DFT results

α-quartz SiO2 (No. 154), substitutional bismuth on the silicon site, charge 0, spin 1/2, about C1 symmetry, nucleus: O with 1 Si at 1.62 Å and 1 Bi at 2.07 Å, 3.94 Å from the atom with the most spin by r2SCAN on HSE06 geometries (remark: in a test radical the isotropic part was over 25% off the all-electron value) -> isotropic ¹⁷O hyperfine coupling a -94.7 MHz, axial ¹⁷O hyperfine coupling b (A∥ = a + 2b) -42.1 MHz
La2Si2O7 in non-crystalline form, reaction La-O + HCl → La-Cl + H-O of one molecule with one La-O bond, one typical site with d(La–O) = 2.51 Å, CN(attacked La) = 7 O, CN(leaving O) = 1 Si + 2 La, angles at O = 97° and 136° to this bond by r2SCAN+rVV10 (remark: a learned potential made the glass) -> calculated gap of the cell at Γ (before the molecule comes) 4.90 eV
rutile TiO2, substitutional magnesium on the titanium site, overall spin moment 1 μB when the defect charge is -1, 0 μB when it is -2 by HISS (remark: one charge is never the lowest (negative U); depends on the cell's size; from an extrapolated curve; such barriers missed their lab check, and real ones can be far lower) -> Marcus capture barrier (electron capture at charge -1) 0.40 eV
amorphous indium-gallium oxide (1:5 In:Ga), Ga atom (bonded to 4 O; 3.68 Å from the defect) at interstitial H (charge -1; as H on metal; nearest metals Ga at 1.6 Å, Ga at 1.9 Å, Ga at 2.6 Å, Ga at 2.9 Å and Ga at 3.0 Å) by r2SCAN (remark: such values missed their lab check; a learned potential made the glass; usually not the lowest form at this charge) -> quadrupole coupling C_Q of ⁷¹Ga 9.5 MHz, field-gradient asymmetry η 0.32
the aqueous cleavage of the Ge-Si bond of GeH(SiH3)2-SiH3 (a cluster model of SiGe) by NH2O⁻, 3 further explicit waters, etchant at 1 mol/L, direct path with no adduct by LC-ωPBE-D3(BJ)/SMD//B3LYP-D4 (remark: this method missed its lab check; the change with temperature is unreliable; ωB97M-V's barriers for Ge and SiGe are far above those from measured etch rates) -> log10 of the Eyring rate per bond in s⁻¹ (80 °C, 1 mol/L of etchant) -10.3
freestanding ZrO2 membrane with (001) faces and 6 cation layers, derived from the polar oIII polymorph (Pca2_1), polar axis [001], 1×2 slab with 2 OH⁻ added to the positively poled face and 2 H⁺ to the negatively poled face, 2 Zr replaced by Y and 1 O removed per 53 Å² cell, Y in the outermost cation layer of the negatively poled face by LDA on r2SCAN+rVV10 geometries (remark: not checked against measurements; includes a lasting rearrangement of the host; sensitive to the arrangement of H) -> change on doping in the vacuum-level step (polarization's positive face minus polarization's negative face) -0.81 eV
COOH adsorbate on Rh(100) by RPBE//rev-vdW-DF2 (remark: the same calculation in rev-vdW-DF2 missed its lab check) -> formation energy (against H2O(g), CH4(g) and H2(g)) 1.94 eV
monoclinic Ga2O3, beryllium-vacancy pair (Be_Ga–V_O), Ga site with 4 O neighbours at a mean 1.84 Å and O site with 3 Ga neighbours at a mean 1.91 Å, magnetic moment 1 μ_B at q = 0 and 0 μ_B at q = -1, metastable configuration at q = -1 by r2SCAN (remark: one charge is never the lowest (negative U); the host also self-traps holes; from an extrapolated curve; such barriers missed their lab check, and real ones can be far lower) -> classical capture barrier from the configuration-coordinate curves (hole capture at charge -1) 0.26 eV, Marcus capture barrier (hole capture at charge -1) 0.30 eV